* cesium sodium aluminum bromide Cs2NaAlBr6 (Fm-3m): r2SCAN+D3(BJ) (remark: doubtful) hole effective mass (harmonic mean over directions) 1.222 m_e
* CsAg2RhCl6 (R-3): DFT-r2SCAN (remark: doubtful) hole effective mass (harmonic mean over directions) 2.510 m_e
* cadmium zinc selenide Cd4Zn3Se7 (R3m): DFT-PBEsol hole effective mass (harmonic mean over directions) 0.198 m_e, arithmetic mean of the Voigt and Reuss shear moduli 19.18 GPa, VRH Young's modulus 51.64 GPa, stiffness matrix element C11 83.98 GPa, stiffness matrix element C12 40.82 GPa
* Ba4Cl3FAt4 (I-42m): r2SCAN+rVV10+SOC hole effective mass (harmonic mean over directions) 0.634 m_e
* NbRb2SeI2Br3 (Fmm2): DFT-r2SCAN (remark: doubtful) hole effective mass (harmonic mean over directions) 1.153 m_e
* Sb4Se4I3Cl (Cm): rVV10 hole effective mass (harmonic mean over directions) 0.389 m_e, arithmetic mean of the Voigt and Reuss shear moduli 11.28 GPa, VRH Young's modulus 29.37 GPa, frequency of the highest optical mode at Γ in the computed cell 197.7 1/cm, enthalpy of mixing ΔH_mix from the R-3m end members SbSeCl and SbSeI 4.549 meV per atom, polycrystalline Poisson's ratio ν (Hill average) 0.302
* scandium lithium oxide ScLiO2 (P63/mmc): PBEsol+U hole effective mass (harmonic mean over directions) 1.130 m_e
* Rb2Zn2OSeS (Cm): GAM hole effective mass (harmonic mean over directions) 0.775 m_e, frequency of the highest optical mode at Γ in the computed cell 594.6 1/cm